{"formula": "O₅SeSn", "sg": "C2/c, No. 15", "xc": "DFT-r2SCAN", "calculated band gap [eV]": 2.5}
{"formula": "C₄HfZr₄", "sg": "I4/m, No. 87", "xc": "DFT-PBEsol", "calculated band gap [eV]": 0.0}
{"formula": "Ag₃CoNi₄", "sg": "Cmm2, No. 35", "case": "same cell size and shape as CoNi₄Cu₃", "xc": "PBEsol+DMFT", "calculated band gap [eV]": 0.0}
{"formula": "Cu₁₀Ni₅Ti", "sg": "Cmmm, No. 65", "xc": "vdW-DF", "calculated band gap [eV]": 0.0}